Simulation summary

DFT-r2SCAN run on surface obtained by adding 11.2 Cl atoms per nm² to the bare (100) face of TiN, recoil ejection of TiCl from the surface, kick along the outward surface normal applied to TiCl as a unit, 1 Ti-N and 4 Ti-Cl surface bonds, Ti 2.28 Å beneath the topmost atom, 0.71 nm² supercell, T = 0 K finished: titanium–nitrogen bond length to the surface before the kick = 2.17 Å, mean titanium-chlorine bond length to the surface before the kick = 2.35 Å, Ti-Cl bond length within the group before the kick = 2.28 Å, summed Bader atomic charges of the moiety before the momentum kick = 1.37 e, atoms-in-molecules (AIM) charge on the kicked Ti before the impulse = 1.92 e, mean Bader charge on the bonded Cl neighbors before the kick = -0.57 e